DFT results

At the rev-vdW-DF2//r2SCAN+rVV10 level, the reaction [CH3S]* + Ru(EtCp)2 → EtCp* + [CH3S]Ru(EtCp) (Ru(EtCp)2 = bis(ethylcyclopentadienyl)ruthenium) at a full inhibitor layer of methanethiol (bound by MeSH → CH3S* + ½ H2; 6.2 per nm²), less one molecule per cell, on pristine TiN(100) (cell footprint 1.78 nm²) (remark: not checked against measurements) shows an overall reaction energy, separated reactants to separated products of 3.89 eV.

According to RPBE//rev-vdW-DF2, splitting of chemisorbed SiI2N(CH3)2 into adsorbed SiIN(CH3)2 and an iodine adatom on Si-terminated Mo3Si(110) (remark: not checked against measurements) has a reaction energy for separately adsorbed reactants and products of 0.00 eV.

At the HSE06-D3(BJ)//r2SCAN+rVV10 level, the reaction O-H* + MoOCl4 → O-MoOCl3* + HCl on hydroxylated m-ZrO2(-111) slab carrying 4.5 bridging OH per nm² (cell footprint 1.33 nm²) (remark: not checked against measurements) shows an overall reaction energy, separated reactants to separated products of -2.69 eV.

According to RPBE//rev-vdW-DF2, CHNC(a) → HCN(a) + C(a) on the molybdenum (111) surface (remark: not checked against measurements) has a reaction energy for separately adsorbed reactants and products of -0.36 eV.

At the HSE06-D3(BJ)//r2SCAN+rVV10 level, the ligand transfer O* + BF3 → O-BF2* + F*, which hands F to a top Hf atom (originally bonded to 6 O) on clean m-HfO2(-111) (simulation cell with a 1.31 nm² cross-section parallel to the surface) (remark: not checked against measurements; the ligand ends on another atom) shows a lowest reaction energy found among the sites, separated reactants to product of -2.18 eV.

According to RPBE//rev-vdW-DF2, CCHCHC(ads) → CHCHC(ads) + C(ads) on θ-CuAl2(001) with Al termination (remark: not checked against measurements) has a reaction energy for separately adsorbed reactants and products of 0.10 eV.

At the RPBE//rev-vdW-DF2 level, the reaction CH3CC* + O* → CH2CC* + OH* on Ru(0001) (remark: not checked against measurements) shows a reaction energy for separately adsorbed reactants and products of 1.00 eV.

At the r2SCAN+rVV10//rev-vdW-DF2 level, the surface reaction CH3CH2O_ads → CH3CHO_ads + H_ads on single-crystal Ir(111) (remark: not checked against measurements) shows a reaction energy for separately adsorbed reactants and products of -0.42 eV.